cubic Ga2O3 [Ia-3, #206]
functional: WC
computed minimum direct band gap: 2.601 eV
lab value: Ga2O3 (β, C2/m): smallest direct gap 4.9 eV (ARPES)

hexagonal Sc3Si5 [P-62m, #189]
functional: PBEsol
remark: without LO-TO splitting
maximum zone-center phonon frequency (no LO-TO splitting): 427 cm-1

monoclinic Cd2Li2RbKO4 [Cm, #8]
functional: vdW-DF-cx
remark: doubtful: it includes the strain energy of another functional's geometry
excess enthalpy over a mechanical mixture of P3m1 RbLiCdO2 and P3m1 KLiCdO2: 3.792 meV per atom

antifluorite Li2Te [Fm-3m, #225], -1.5% biaxial strain in the (001) plane
functional: PBEsol
remark: without LO-TO splitting
maximum zone-center phonon frequency (no LO-TO splitting): 318 cm-1